## Fe₂LaGe₂ in I4/mmm
r²SCAN results
density of states within about 0.2 eV of the Fermi energy: 0.763 states/eV per atom

## Sc₂Ca₂CP₂ in P6̄m2, Ge atom occupying a P lattice site (Ge_P), with 12.5% germanium
SCAN results
density of states within about 0.4 eV of the Fermi energy: 0.273 states/eV per atom

## (110) ordered LiCl₀.₅Br₀.₅ surface in P4/mmm, 21.4 Å thick film
PBE+D3(BJ) results
calculated Eg (direct): 5.536 eV

## ZrSc₂As₂Se₂ in Pmmm
GGA-PBE results
density of states within about 0.4 eV of the Fermi energy: 0.386 states/eV per atom